Calculated properties

compound	space group	system	method	remark	result
AuAgIr2Lu4C2	I4/mmm	-	PBEsol	-	D(E) averaged from about 0.2 eV below to about 0.2 eV above EF 0.274 states/eV per atom
hcp Ag	P63/mmc	sheared by +2.25% between the [0001] and [11-20] axes	PBEsol	-	lowest optical phonon frequency at Γ (imaginary shown as negative) 67.82 cm⁻¹
Sc2MgN	P63/mmc	-	HSE06	-	theoretical bandgap energy 0.00 eV
BiN2F5	Immm	-	rVV10	-	theoretical smallest direct gap 2.114 eV
SrGeN2	I-42d	-	LDA	-	theoretical bandgap energy 2.71 eV
VZrHf2N4	Pmmm	-	r2SCAN	-	formation energy per atom -1.75 eV per atom
Pd2RaBa3O6	C2	-	r2SCAN+rVV10	doubtful: the gap is so narrow that the bands may be inverted	CBM effective mass 0.46 mₑ
HgZnCaF6	Imm2	-	SevenNet-l3i5 (machine-learned potential)	without LO-TO splitting	highest phonon wavenumber at q = 0 (without LO–TO splitting) 382 cm⁻¹